Simulation summary

ZnS in the NaCl (B1) structure containing 41.7% magnesium on the metal sites, no applied stress, one SQS realization with cell contents Zn₂₈Mg₂₀S₄₈ by HSE06 on r2SCAN+rVV10 geometries (remark: not checked against measurements) -> highest filled level relative to the wurtzite phase's (aligned at the anions) 0.40 eV, lowest empty level relative to the wurtzite phase's (aligned at the anions) -1.78 eV
Mg-substituted BeO in the layered hexagonal phase, kept flat, with Mg at 16.7% cation-site occupancy, no applied stress, one SQS realization with cell contents Be₄₀Mg₈O₄₈ by HSE06 on r2SCAN+rVV10 geometries (remark: not checked against measurements) -> highest filled level relative to the wurtzite phase's (aligned at the anions) 0.33 eV, lowest empty level relative to the wurtzite phase's (aligned at the anions) -0.85 eV
rock-salt Al₀.₇₅Sc₀.₂₅N co-doped with 2.08 at.% Zn and 2.08 at.% Zr (cation basis), no applied stress, one SQS realization with cell contents Al₃₄Sc₁₂ZrZnN₄₈ by HSE06 on r2SCAN+rVV10 geometries (remark: not checked against measurements) -> highest filled level relative to the wurtzite phase's (aligned at the anions) 0.87 eV, lowest empty level relative to the wurtzite phase's (aligned at the anions) -0.97 eV
rock salt Zn0.67Mg0.33O with Li on 8.33% of the cation sites and compensating vacancies on 4.17% of the O sites, stress-free, one quasi-random Zn28Mg16Li4O46 cell by HSE06 on r2SCAN+rVV10 geometries (remark: not checked against measurements) -> highest filled level relative to the wurtzite phase's (aligned at the anions) 0.45 eV, lowest empty level relative to the wurtzite phase's (aligned at the anions) -0.12 eV
cubic zinc-blende Zn₀.₆₇Mg₀.₃₃O with Ga substituted on 4.17% of the cation sites and 2.08% of the cation sites left vacant for charge compensation, no applied stress, one SQS realization with cell contents Zn₂₉Mg₁₆Ga₂O₄₈ by HSE06 on r2SCAN+rVV10 geometries (remark: not checked against measurements) -> highest filled level relative to the wurtzite phase's (aligned at the anions) -0.12 eV, lowest empty level relative to the wurtzite phase's (aligned at the anions) -0.13 eV
layered hexagonal (held flat) GaN with Nd on 25% of the cation sites, stress-free, one quasi-random Ga36Nd12N48 cell by HSE06 on r2SCAN+rVV10 geometries (remark: not checked against measurements; 4f levels left out) -> highest filled level relative to the wurtzite phase's (aligned at the anions) 0.48 eV, lowest empty level relative to the wurtzite phase's (aligned at the anions) -0.20 eV
rock salt AlN with Sr on 8.33% of the cation sites and Sn on 8.33% of the cation sites, stress-free, one quasi-random Al40Sr4Sn4N48 cell by HSE06 on r2SCAN+rVV10 geometries (remark: not checked against measurements) -> highest filled level relative to the wurtzite phase's (aligned at the anions) -0.09 eV, lowest empty level relative to the wurtzite phase's (aligned at the anions) 1.23 eV
rock-salt AlN co-doped with 4.17 at.% Be and 4.17 at.% Si (cation basis), no applied stress, one SQS realization with cell contents Al₄₄Be₂Si₂N₄₈ by HSE06 on r2SCAN+rVV10 geometries (remark: not checked against measurements) -> highest filled level relative to the wurtzite phase's (aligned at the anions) 0.77 eV, lowest empty level relative to the wurtzite phase's (aligned at the anions) 0.62 eV